First-principles data

Q: What does r2SCAN+rVV10 give for the reaction Hf-O + NH3 → Hf-NH2 + H-O of one molecule with one Hf-O bond in amorphous HfSiO4 network (at one 2.07 Å bond picked as typical, with the attacked Hf bonded to 6 O, and the leaving O to 1 Si and 2 Hf at angles of 100° and 141° to the bond, before the molecule comes) (remark: a learned potential made the glass)?
A: The Bader charge on Hf at the site of attack is 2.69 e and the atoms-in-molecules (AIM) net charge of the leaving oxygen is -1.43 e.

Task: estimate the r2SCAN+rVV10 result for the reaction Hf-O + NH3 → Hf-NH2 + H-O of one molecule with one Hf-O bond in amorphous HfO2 network (at one 1.92 Å bond picked for a low transition state and for a low product, with the attacked Hf bonded to 7 O, and the leaving O to 2 Hf at an angle of 113° to the bond, at the transition state) (remark: a learned potential made the glass; other bonds change too; the attacked bond doesn't fully break).
Answer: Bader charge on Hf at the site of attack 2.63 e, atoms-in-molecules (AIM) net charge of the leaving oxygen -1.31 e, AIM charge on the nitrogen atom from the reactant molecule -1.45 e and net Bader charge on the transferring H 0.62 e

Q: What does r2SCAN+rVV10 give for the reaction Hf-N + H2O → Hf-OH + H-N of one molecule with one Hf-N bond in amorphous Hf2Si2O5N2 network (at one 2.08 Å bond picked as typical, with the attacked Hf bonded to 5 O and 2 N, and the leaving N to 1 Si and 2 Hf at angles of 106° and 122° to the bond, with the molecule beside it, before it reacts) (remark: a learned potential made the glass; other bonds change too)?
A: The Bader charge on Hf at the site of attack is 2.56 e, the atoms-in-molecules (AIM) net charge of the leaving nitrogen is -1.95 e, the AIM charge on the oxygen atom from the reactant molecule is -1.32 e and the net Bader charge on the transferring H is 0.62 e.